Simulation summary

Al3N2P (I-4m2), selenium substituting for phosphorus, 1 out of 9 / BEEF-vdW / substitutional energy: 0.45 eV
YSi3 (I4/mmm), vanadium substituting for yttrium (site 2 of 2), 1 out of 8 / r2SCAN+D3(BJ) (remark: doubtful) / substitutional energy: 2.89 eV
KLaS2 (potassium lanthanum sulfide) (R-3m), titanium substituting for lanthanum, 1 out of 7 / PET-OMat-S+D3(BJ) (machine-learned potential) / substitutional energy: 3.11 eV
ScZrIn (P6_3/mmc), (10-10) slab, film thickness 17.3 Å / HSE06 / calculated E_gap: 0.00 eV
Nb5GaSn2 (C2/c), (100) surface, 10.6 Å film / r2SCAN / N(E) within ~0.2 eV of EF: 0.820 states/eV per atom
TaPdZn2 (P4/mmm) / SevenNet-0 (machine-learned potential) (remark: doubtful: it relaxed to a cell whose proportions differ from the given one's by over 8%) / E_form: -0.32 eV/atom
Pb6S5Te (P2/m) / HSE06 / shortest interatomic distance: 2.960 angstrom
CsReF6 (R-3), bromine substituting for fluorine, 1 out of 18 / PBEsol / unit cell dimension a: 8.195 angstrom / unit-cell parameter c: 8.284 angstrom / mean shortest interatomic distance from the doping site: 2.431 angstrom / relative change in mean atomic volume: 7.467 %
Pb8Se5S (C2/m) / HSE06 / E_form: -0.36 eV/atom
In2Sb4Te9 (Cm), sheet, 1 layer / HSE06+D3 / conduction-band effective mass: 0.53 m0
Hf3Ti3Mo2N8 (P2/m) / PET-OMat-S (machine-learned potential) / Hill-averaged shear modulus GH: 114.2 GPa / modulus of elasticity (Hill average): 300.1 GPa / maximum phonon frequency at Γ (simulation cell): 602.8 cm^-1 / Hill-averaged Poisson ratio: 0.313 / longitudinal wave speed cL in a polycrystal: 6.598 km/s / polycrystalline transverse sound velocity: 3.440 km/s
Ta8Au (I4/mmm), (001) slab, film thickness 6.8 Å / mTASK / N(E) within ~0.2 eV of EF: 0.934 states/eV per atom
cubic BaZrO3 (Pm-3m), Sc substituting for Ba, 1 in 8 / PBEsol / substitutional energy: 2.19 eV
Sr2Pt3AuSi4 (P-4m2), mercury substituting for gold, 1 out of 4 / AM05 (remark: doubtful: it includes the strain energy of another functional's geometry) / substitutional energy: 0.83 eV
CdSn3Te4 (P4/mmm), (110) slab, film thickness 15.5 Å / HISS (remark: doubtful: it includes the strain energy of another functional's geometry) / specific surface energy: 0.18 J/m²
Cd3ZnSe3Te (Cm), (010) slab, film thickness 10.7 Å / PBEsol / specific surface energy: 0.26 J/m²
Y3Bi2S (P-3m1), (10-10) slab, film thickness 14.6 Å / PBEsol / calculated E_gap: 0.00 eV
PtAs (P-3m1), neutral vacant arsenic site, 36 atoms per supercell / r2SCAN+SOC / N(E) within ~0.4 eV of EF: 0.402 states/eV per atom
Y2Pt6Al, (001) thin film, ~12 Å thick, indexed on the ordered crystal's axes, outermost Pt replaced by Au / MS1 (remark: doubtful) / N(E) within ~0.2 eV of EF: 0.475 states/eV per atom
In8P5Sb3 (Cm), neutral antimony on the phosphorus site (site 1 of 5), 32-atom supercell, referenced to the pure elements / PET-MAD-S 1.6+D3(BJ) (machine-learned potential) / E_form: 0.50 eV
RbKCu2H4 (F-43m) / LDA (remark: doubtful: the cell and its end members may not have kept one structure) / KCuH2–RbCuH2 mixing energy (I-42d endmembers as reference): 7.163 meV/atom
Ta3Al2C (P4_132), (001) slab, film thickness 3.5 Å / r2SCAN / specific surface energy: 3.01 J/m²
Cd4SnS4Se (Cm), neutral vacant cadmium site (site 4 of 4), 30 atoms per supercell / r2SCAN / N(E) within ~0.4 eV of EF: 0.150 states/eV per atom
Cu2SnCl6 (R3), 2D sheet, 1 monolayer / rVV10 / E_vac − E_CBM: 5.72 eV
TiGeO4 (I-4m2), (100) slab, film thickness 5.6 Å / r2SCAN / specific surface energy: 0.85 J/m²
MgSnIn4Se8 (R3m), neutral magnesium on the indium site (4-fold site), 28-atom supercell, referenced to the pure elements / HSE06 (remark: doubtful: it includes the strain energy of another functional's geometry) / E_form: -1.63 eV
SnSi8C (R3m) / HSE06 / calculated E_gap: 0.00 eV
Ag4Al3GaTe8 (Cm) / PET-OMat-S (machine-learned potential) / polycrystalline transverse sound velocity: 1.583 km/s / Debye characteristic temperature from elastic data: 166.8 K
KTaN2 (I-42d), (110) slab, film thickness 4.1 Å / PBEsol / E_vac − E_CBM: 2.81 eV
Sc2IrCoGa4 (Amm2), (010) slab, film thickness 6.1 Å / r2SCAN / mean nearest-neighbor separation: 2.501 angstrom / vertical distance between the film's topmost and bottommost nuclei: 4.211 angstrom / shortest interatomic distance: 2.378 angstrom
Ge3Si2C (P3m1), (11-20) slab, film thickness 7.3 Å / HSE06 (remark: doubtful: it includes the strain energy of another functional's geometry) / specific surface energy: 0.63 J/m²
AlSiP3 (Pnma), (100) slab, film thickness 11.7 Å / HSEsol (remark: doubtful: the cells may differ in a second way, such as a distortion that only some of them made, so their differences needn't come from the stated change) / ionization energy: 5.59 eV